According to r2SCAN+SOC, TiV2NbO8 (P2/m) has a density of states within about 0.4 eV of the Fermi energy of 0.414 states/eV per atom, a maximum spin magnetic moment on a single atom of 1.443 Bohr magnetons and a maximum absolute m<sub>orb</sub> over all atomic sites of 0.033 Bohr magnetons.
At the PBEsol+U level, a sheet of AmOBr (+2.25% biaxial strain in its plane) shows an E<sub>vac</sub> − E<sub>CBM</sub> of 4.88 eV.
At the DFT (r2SCAN) level, Ti<sub>2</sub>Ni<sub>4</sub>AlGa (P4/mmm, No. 123) shows a lowest zone-center optical phonon frequency (negative if imaginary) of 91.12 cm⁻¹.
According to DFT (PBEsol), In<sub>2</sub>BiS<sub>4</sub> (Imma, No. 74) (uniaxial strain ∥ [010]: +4.5%, transverse dimensions constant) has an E(ε) − E(0) of 10.70 meV atom⁻¹ and a uniaxial normal stress (compression negative) of 3.138 GPa.
At the Stillinger-Weber (force field) level, CdS (R3m, No. 160) (+3% [1-100] uniaxial strain) shows an E(ε) − E(0) of 7.052 meV atom⁻¹ and a uniaxial normal stress (compression negative) of 3.027 GPa.
At the hybrid DFT (HSE06) level, Li2RaGeSe4 (I-42m) shows a calculated E<sub>gap</sub> of 2.45 eV.
According to DFT (PBEsol), Co2NiGa (P4/mmm) (spins up-down-up-down) (remark: doubtful) has an energy relative to the state initialized with parallel spins of 84.99 meV per Co atom.
According to r2SCAN+SOC, InAl<sub>2</sub>N<sub>2</sub>Sb (Cm, No. 8) has a heat of formation of -0.52 eV/atom.